Calculated properties

formula	system	method	remark	log10 of the rate of crossing the barrier in s⁻¹ (from the gas at 1 Torr, per free site, 25 °C)	log10 of the rate of crossing the barrier in s⁻¹ (from the gas at 1 Torr, per free site, 250 °C)	log10 of the rate of crossing the barrier in s⁻¹ (from the gas at 1 Torr, per free site, 600 °C)
Cl-terminated Si(100)-(2×1), one Cl per dimer atom	etch step (*Si)2GeCl2 + Cl2(g) → (*Si)GeCl3 + *SiCl (Cl2 breaking the Ge-Si back bond; once the site has reacted with 1 Cl2; Ge in place of the reacting Si atom), cell area 1.18 nm²	transition-state theory on RPBE//r2SCAN+rVV10	r2SCAN+rVV10 missed its lab check on barriers; a lower path may exist; includes the strain of a crowded layer	-20.3	-10.7	-5.4